Calculated properties

Pd-Ag-Ga compound Pd2AgGa2 in #127; r²SCAN; ⟨q_Bader⟩(Pd) -0.53 e; ⟨q_Bader⟩(Ag) 0.04 e; ⟨q_Bader⟩(Ga) 0.51 e
Ba3Zn in Cmcm; r²SCAN+rVV10; ⟨q_Bader⟩(Ba) 0.57 e; ⟨q_Bader⟩(Zn) -1.62 e
Ag2Se (silver(I) selenide) in #129; r²SCAN+rVV10; ⟨q_Bader⟩(Ag) 0.25 e; ⟨q_Bader⟩(Se) -0.50 e
silver manganese indium telluride (AgMn2InTe4) in #121; r²SCAN+rVV10; ⟨q_Bader⟩(Ag) 0.15 e; ⟨q_Bader⟩(Mn) 0.96 e; ⟨q_Bader⟩(In) 0.85 e; ⟨q_Bader⟩(Te) -0.73 e
barium platinum bismuth arsenide (BaPtBiAs) in #63; r²SCAN+rVV10; ⟨q_Bader⟩(Ba) 1.29 e; ⟨q_Bader⟩(Pt) -0.69 e; ⟨q_Bader⟩(Bi) -0.50 e; ⟨q_Bader⟩(As) -0.11 e
C9H5ClFNO2S in #14; r²SCAN+rVV10; ⟨q_Bader⟩(F) -0.68 e
C3H14F2N2O13S2U2 in #4; r²SCAN+rVV10; ⟨q_Bader⟩(F) -0.74 e
calcium beryllium niobium nitride (CaBeNbN3) in #11; r²SCAN; ⟨q_Bader⟩(Ca) 1.52 e; ⟨q_Bader⟩(Be) 1.70 e; ⟨q_Bader⟩(Nb) 2.45 e; ⟨q_Bader⟩(N) -1.89 e
CuMoO4 (copper(II) molybdate) in #13; r²SCAN+U; ⟨q_Bader⟩(Cu) 1.35 e; ⟨q_Bader⟩(Mo) 2.89 e; ⟨q_Bader⟩(O) -1.06 e
Sc-Co compound Sc3Co in #62; r²SCAN; ⟨q_Bader⟩(Co) -2.99 e
Sc-Au-Zn compound ScAuZn2 in #216; r²SCAN; ⟨q_Bader⟩(Sc) 1.56 e; ⟨q_Bader⟩(Au) -1.41 e; ⟨q_Bader⟩(Zn) -0.08 e
lanthanum manganese platinum phosphide (La2MnPt7P3) in #119; r²SCAN; ⟨q_Bader⟩(La) 1.70 e; ⟨q_Bader⟩(Mn) 1.12 e; ⟨q_Bader⟩(Pt) -0.56 e; ⟨q_Bader⟩(P) -0.20 e
sodium calcium plutonium oxide (Na2Ca3PuO6) in #12; r²SCAN+U; ⟨q_Bader⟩(Na) 0.86 e; ⟨q_Bader⟩(Ca) 1.53 e; ⟨q_Bader⟩(Pu) 2.33 e; ⟨q_Bader⟩(O) -1.44 e
yttrium gold tin telluride (YAuSnTe3) in #62; r²SCAN+rVV10; ⟨q_Bader⟩(Y) 1.84 e; ⟨q_Bader⟩(Au) -0.49 e; ⟨q_Bader⟩(Sn) 0.80 e; ⟨q_Bader⟩(Te) -0.72 e
HfNb2Mo2 in Cmcm; r²SCAN; ⟨q_Bader⟩(Hf) 1.04 e; ⟨q_Bader⟩(Nb) 0.29 e; ⟨q_Bader⟩(Mo) -0.82 e
rubidium lithium rhodium fluoride (Rb2LiRhF6) in #166; r²SCAN; ⟨q_Bader⟩(Rb) 0.91 e; ⟨q_Bader⟩(Li) 0.92 e; ⟨q_Bader⟩(Rh) 1.63 e; ⟨q_Bader⟩(F) -0.73 e